r2SCAN run on glassy InGaZnO4, O atom (bonded to 2 In, 1 Ga and 1 Zn; 3.91 Å from the defect) at an O vacancy holding one H (charge +1; as H on metal; the missing O was bonded to 1 In, 1 Ga and 1 Zn; nearest metals In at 1.9 Å, Ga at 2.3 Å, Zn at 2.4 Å, In at 2.8 Å and In at 3.4 Å) (remark: not checked against measurements; a learned potential made the glass; without the cell's charged background, about 0.2 eV higher per unit of positive charge; with the core hole its sign may differ) finished: O 1s binding energy shift in the initial-state approximation, relative to the O mean in the pristine film = 0.60 eV, initial-state O 1s core-level shift (CLS) from the same atom's binding energy in the pristine structure = 0.01 eV